hydrogen loss from adsorbed HCOOH (HCOOH* → COOH* + H*) on the Rh(111) slab carrying 1.9 preadsorbed C5H4Me groups per nm², slab area 1.57 × 10⁻¹⁴ cm² per cell
functional: optB88-vdW//rev-vdW-DF2
remark: the same calculation in rev-vdW-DF2 missed its lab check on clean surfaces' barriers
transition-state energy relative to the adsorbed reactant: 0.42 eV
ETS − E(separately adsorbed products): 1.11 eV

the reaction Ir(hfac)(CO)2* → Ir(CO)2* + hfac* on Ir(111) precovered with 5.0 O per nm², 1.61 nm² cell, hfac: hexafluoroacetylacetonate
functional: RPBE//rev-vdW-DF2
remark: the barrier may be far too high, as the path may not begin at the reactant's lowest pose; DFT didn't follow the whole path
transition-state energy relative to the adsorbed reactant: 2.20 eV
apparent activation energy relative to the gas-phase reactant: 2.02 eV

the reaction cyclo[CH2CH2CHCHCH]* → CpH* + H* on Al-terminated NiAl(100)
functional: rev-vdW-DF2
remark: this method missed its lab check; the barrier may be too low, as DFT didn't follow the whole path
transition-state energy relative to the adsorbed reactant: 0.86 eV

the reaction MoH2Cp2* → MoH2(cyclo[CCHCHCHCH])(Cp)* + H* on Mo(110) precovered with 6.8 O per nm², 1.75 nm² cell
functional: rev-vdW-DF2
remark: this method missed its lab check on clean surfaces' barriers; an adsorbate's ring lies on the surface, and has nearly left its metal
transition-state energy relative to the adsorbed reactant: 1.26 eV

reaction Ru(C2H5)Cp(CO)2* → Ru(C2H5)(CO)2* + (Cp)* on Ru(0001) precovered with 5.0 C2H5 per nm², slab area 1.59 × 10⁻¹⁴ cm² per cell
functional: RPBE//rev-vdW-DF2
remark: the layer rearranges into a higher form than its reference, and a lower one may exist; the search may have missed a lower arrangement of the layer; only an estimate, as no saddle converged; the reactant is unbound in this method, so this means little
transition-state energy relative to the adsorbed reactant: 1.00 eV